Computed values

## rhombohedral WBSe₂S in No. 160, Hᵢ center
the study of a defect (r²SCAN+rVV10, against HSE06's band edges) results
formation energy of the defect with the Fermi level at mid-gap, under growth conditions that favour it: 1.63 eV

## tetragonal CuBe₂GaTe₄ in No. 82, Hᵢ center
the study of a defect (r²SCAN, against HSE06's band edges) results
formation energy of the defect with the Fermi level at mid-gap, under growth conditions that favour it: 2.10 eV

## tetragonal ordered In₀.₅Al₀.₅N in No. 122, Zr_{Al} center
the study of a defect (r²SCAN+rVV10, against HSE06's band edges) results
formation energy of the defect with the Fermi level at mid-gap, under growth conditions that favour it: 0.11 eV

## tetragonal CuHgZnAlTe₄ in No. 82, Hᵢ center
the study of a defect (r²SCAN+rVV10, against HSE06's band edges) results
formation energy of the defect with the Fermi level at mid-gap, under growth conditions that favour it: 1.90 eV

## monoclinic Cu₂InGaTe₂Se₂ in No. 5, Sb_{Te} center
the study of a defect (r²SCAN+rVV10, against HSE06's band edges) results
formation energy of the defect with the Fermi level at mid-gap, under growth conditions that favour it: 0.70 eV

## CsAgSiTe3 in C2/m, Ag vacancy
the study of a defect (r²SCAN+rVV10, against HSE06's band edges, with one trapped carrier's self-interaction removed) results
formation energy of the defect with the Fermi level at mid-gap, under growth conditions that favour it: 0.53 eV

## monoclinic Sr₂Al₂S₅ in No. 15, Fe_{Al} center
the study of a defect (r²SCAN, against HSE06's band edges) results
formation energy of the defect with the Fermi level at mid-gap, under growth conditions that favour it: 0.14 eV

## monoclinic Al₃SbBr₆ in No. 4, Be_{Al} center
the study of a defect (r²SCAN+rVV10, against HSE06's band edges, with one trapped carrier's self-interaction removed) results
formation energy of the defect with the Fermi level at mid-gap, under growth conditions that favour it: 0.43 eV

## monoclinic Cu₂SiSe₃ in No. 9, Hᵢ center
the study of a defect (r²SCAN+rVV10, against HSE06's band edges) results
formation energy of the defect with the Fermi level at mid-gap, under growth conditions that favour it: 1.33 eV
H⁺ interstitial formation energy at the valence band edge: 1.26 eV

## orthorhombic BeSi₂CN₂ in No. 36, vanadium at the beryllium position
the study of a defect (r²SCAN, against HSE06's band edges) results
formation energy of the defect with the Fermi level at mid-gap, under growth conditions that favour it: 2.43 eV

## tetragonal yttrium oxytelluride (Y₂O₂Te) in No. 139, Hᵢ center
the study of a defect (r²SCAN+rVV10, against HSE06's band edges) results
formation energy of the defect with the Fermi level at mid-gap, under growth conditions that favour it: 1.42 eV

## clinopyroxene ZnSiO3 in C2/c, interstitial Na
the study of a defect (r²SCAN, against HSE06's band edges, with one trapped carrier's self-interaction removed) results
formation energy of the defect with the Fermi level at mid-gap, under growth conditions that favour it: 0.59 eV
Na_i formation energy (EF at midgap, elemental Na reference): -0.98 eV

## orthorhombic Ag₂SiTe₃ in No. 36, Hᵢ center
the study of a defect (r²SCAN, against HSE06's band edges) results
formation energy of the defect with the Fermi level at mid-gap, under growth conditions that favour it: 1.05 eV

## cubic ordered Mg₀.₇₅Hg₀.₂₅S in No. 215, Li_{Mg} center
the study of a defect (r²SCAN, against HSE06's band edges) results
formation energy of the defect with the Fermi level at mid-gap, under growth conditions that favour it: 0.47 eV

## chalcopyrite-type CuPN₂, Si_{P} center
the study of a defect (r²SCAN+rVV10, against HSE06's band edges, with one trapped carrier's self-interaction removed) results
formation energy of the defect with the Fermi level at mid-gap, under growth conditions that favour it: 0.28 eV

## monoclinic Cs₂InGaTeS₃ in No. 15, Sb_{Te} center
the study of a defect (r²SCAN+rVV10, against HSE06's band edges) results
formation energy of the defect with the Fermi level at mid-gap, under growth conditions that favour it: 1.02 eV

## Cs3CaSn2Br9 in Ima2, interstitial H
the study of a defect (r²SCAN+rVV10, against HSE06's band edges) results
formation energy of the defect with the Fermi level at mid-gap, under growth conditions that favour it: 1.27 eV
H⁺ interstitial formation energy at the valence band edge: 1.82 eV

## chalcopyrite-type zinc germanium phosphide, Si_{P} center
the study of a defect (r²SCAN, against HSE06's band edges) results
formation energy of the defect with the Fermi level at mid-gap, under growth conditions that favour it: 1.25 eV

## orthorhombic InAl₂Sb₃ in No. 36, Hᵢ center
the study of a defect (r²SCAN+rVV10, against HSE06's band edges) results
formation energy of the defect with the Fermi level at mid-gap, under growth conditions that favour it: 1.61 eV

## monoclinic Sr₂ZrSnO₆ in No. 14, Cuᵢ center
the study of a defect (r²SCAN, against HSE06's band edges) results
formation energy of the defect with the Fermi level at mid-gap, under growth conditions that favour it: 3.29 eV
Cu_i formation energy (EF at midgap, elemental Cu reference): 3.29 eV

## monoclinic Ba₂SrWO₆ in No. 12, Niᵢ center
the study of a defect (r²SCAN, against HSE06's band edges) results
formation energy of the defect with the Fermi level at mid-gap, under growth conditions that favour it: 1.39 eV
Ni_i formation energy (EF at midgap, elemental Ni reference): 1.39 eV

## orthorhombic K₂Mg₂Te₃ in No. 67, Li_{Mg} center
the study of a defect (r²SCAN, against HSE06's band edges, with one trapped carrier's self-interaction removed) results
formation energy of the defect with the Fermi level at mid-gap, under growth conditions that favour it: -0.07 eV

## tetragonal SrCa₂CdO₄ in No. 139, Na_{Ca} center
the study of a defect (r²SCAN, against HSE06's band edges) results
formation energy of the defect with the Fermi level at mid-gap, under growth conditions that favour it: -0.70 eV

## monoclinic LiCuAl₂S₄ in No. 7, Ni_{Cu} center
the study of a defect (r²SCAN, against HSE06's band edges) results
formation energy of the defect with the Fermi level at mid-gap, under growth conditions that favour it: 0.42 eV